Computed values

Within PBE0@PBE, zinc blende SeZn is found to have a theoretical energy band gap of 3.10 eV. In experiments on it, the band gap is 2.7 eV (bulk).